Q: What does a search for other structures (r²SCAN, from learned potentials' guesses) give for Cs3Ag in P63/mcm?
A: The energy of the lowest competing structure found in a search relative to this crystal is -42 meV per atom.